| Crystal | System | Theory | Remark | (0/-1) charge transition level above the VBM of GaN [eV] |
|---|---|---|---|---|
| Mg replacing Ga near the interface of SiO<sub>2</sub> on the polar GaN surfaces | interface 1 (SiO<sub>2</sub> on Ga-polar GaN(0001)), 3.5 Å into the GaN | TASK | one site in one model; one charge is only metastable; the same calculation in HSE06 missed its lab check | -0.65 |